Calculated properties

| Compound | System | Theory | Remark | Carbon-13 contact hyperfine coupling [MHz] | Axial component b of the carbon-13 hyperfine tensor (A∥ = a + 2b) [MHz] |
|---|---|---|---|---|---|
| 4H-silicon carbide | molybdenum interstitial defect, 4H polytype, charge +2, spin 1, about Cs symmetry, nucleus: C with 4 Si at 1.85 to 2.04 Å and 1 Mo at 2.17 Å, 2.17 Å from the atom with the most spin, mean of 2 alike | r2SCAN on HSE06 geometries | the ground state is unsure; in a test radical the isotropic part was over 25% off the all-electron value | 4.91 | 4.65 |